Calculated properties

crystal & symmetry & case & functional & mean outward shift of the defect site's first shell of neighbours [Å] & largest shift of a host atom [Å] \\
\hline
Cs2SiF6 & Fm-3m & neutral Cs vacancy, 36-atom cell & r2SCAN meta-GGA & 0.081 & 0.088 \\
HfSnO4 & Cm & neutral Hf-on-Sn antisite (site 2 of 2), 36-atom cell & DFT (PBEsol) & 0.006 & 0.066 \\
NbTaLi2O6 & R3, rhombohedral & neutral v_{O} center (site 2 of 2), 40-atom supercell & DFT (PBE) & 0.058 & 0.144 \\
W3Ge2Si4 & Fmm2 & neutral W vacancy (next to 2 Ge and 8 Si), 27-atom cell & DFT (PBE) & -0.025 & 0.117 \\
Cu2O & Pn-3m & neutral Cu vacancy, 24-atom cell & DFT (PBE) & -0.076 & 0.076 \\
3R-molybdenum diselenide & - & neutral v_{Mo} center, 36-atom supercell & rVV10 & -0.023 & 0.043 \\
monoclinic niobium ditelluride & C2/m, monoclinic & neutral v_{Nb} center (site 1 of 2), 27-atom supercell & DFT (PBEsol) & -0.005 & 0.060 \\
Sn2S3Te & P3m1, trigonal & neutral v_{S} center (site 3 of 3), 24-atom supercell & PBE+D3(BJ) & -0.329 & 1.298 \\
ferroelectric LN & R3c, rhombohedral & neutral Li_{Nb} center, 40-atom supercell & DFT-LDA & 0.116 & 0.189 \\
Zr2S2SeTe & P3m1, trigonal & neutral Se_{Te} center, 24-atom supercell & PBE+D3(BJ) & -0.076 & 0.240 \\
Mo4S7Se & P3m1, trigonal & neutral v_{Mo} center (site 3 of 4), 48-atom supercell & PBE+D3(BJ) & -0.066 & 0.108 \\
CuAg2Co & Cm, monoclinic & neutral v_{Cu} center (next to 5 Ag, 2 Co and 5 Cu), 24-atom supercell & DFT (PBEsol) & -0.039 & 0.174 \\
ilmenite-type ZnGeO3 & R-3 & neutral Zn vacancy, 40-atom cell & DFT (PBEsol) & 0.062 & 0.180 \\
trigonal tellurium & P3_121, trigonal & neutral v_{Te} center, 27-atom supercell & PBE+D3(BJ) & -0.217 & 0.226 \\
In3PSb2 & P3m1, trigonal & neutral Sb_{P} center, 24-atom supercell & DFT (PBE) & 0.178 & 0.237 \\
ScCdAlO4 & R3m & neutral Cd-on-Sc antisite, 28-atom cell & DFT (PBEsol) & 0.118 & 0.163 \\
Al3Ga2ScN6 & Cm, monoclinic & neutral v_{Al} center (site 1 of 3), 36-atom supercell & DFT (PBEsol) & 0.211 & 0.232 \\
rock-salt lead(II) selenide & Fm-3m, cubic & neutral v_{Se} center, 32-atom supercell & DFT (PBE) & -0.062 & 0.062 \\
Au2Na & I4_1/amd, tetragonal & neutral Au_{Na} center, -0.5% biaxial strain in the (001) plane, 24-atom supercell & DFT (PBE) & -0.033 & 0.117 \\
In4Sb3As & P-43m, cubic & neutral In_{As} center, 32-atom supercell & DFT (PBEsol) & 0.080 & 0.080 \\
alpha-cristobalite silicon dioxide & - & neutral v_{Si} center, 24-atom supercell & DFT (PBEsol) & -0.208 & 0.562 \\
ZnMgO2 & P3m1, trigonal & neutral v_{Zn} center, 36-atom supercell & DFT (PBEsol) & 0.283 & 0.625 \\
NbTiC2 & R-3m, rhombohedral & neutral Nb_{Ti} center, 28-atom supercell & r2SCAN meta-GGA & 0.021 & 0.021 \\
ReWO6 & P4/mmm, tetragonal & neutral W_{Re} center, 32-atom supercell & DFT (PBE) & 0.016 & 0.023 \\
Sn3CuO4 & P4mm & neutral Cu vacancy, 32-atom cell & PBE+D3(BJ) & 0.043 & 0.190 \\
zinc-blende GaAs & F-43m & neutral Ga-on-As antisite, 32-atom cell & r2SCAN meta-GGA & -0.011 & 0.014 \\
Al2In3As2Sb3 & Cm, monoclinic & neutral Sb_{In} center (next to 1 As and 3 Sb), 30-atom supercell & DFT (PBE) & 0.128 & 0.309 \\
TaTiGaO6 & P4_2nm, tetragonal & neutral v_{O} center (site 2 of 3), 36-atom supercell & DFT (PBE) & -0.131 & 0.764 \\
Zr2Hf3N5 & R-3m, rhombohedral & neutral v_{Hf} center (site 1 of 2), 30-atom supercell & DFT (PBE) & 0.102 & 0.109 \\
AlGa2In2As5 & Cm, monoclinic & neutral In_{Ga} center (site 2 of 2), 30-atom supercell & DFT (PBE) & 0.134 & 0.135 \\
Al5GaAs6 & Pmm2, orthorhombic & neutral As_{Al} center (site 3 of 3), 24-atom supercell & DFT (PBEsol) & 0.128 & 0.131 \\
BiY2O2 & I4/mmm, tetragonal & neutral v_{Y} center, 25-atom supercell & r2SCAN meta-GGA & 0.113 & 0.336 \\